DFT-r2SCAN run on low-density non-crystalline InGaZnO4 (mass density 4.75 g/cm³), In atom (with a share of the trapped electrons; neighbours O at 2.12, 2.18 and 2.30 Å; nearest metal Ga at 3.04 Å; 1.62 Å from the defect) at an O vacancy (charge 0; the missing O was bonded to 3 In and 1 Ga; nearest metals In at 1.6 Å, In at 2.2 Å, In at 2.5 Å, Ga at 2.6 Å and Zn at 3.4 Å) (remark: not checked against measurements; a learned potential made the glass; with the core hole its sign may differ) finished: initial-state In 1s binding-energy shift (relative to its element's mean in the defect-free film) = 0.10 eV, initial-state In 1s binding-energy shift (relative to the same atom without the defect) = -0.01 eV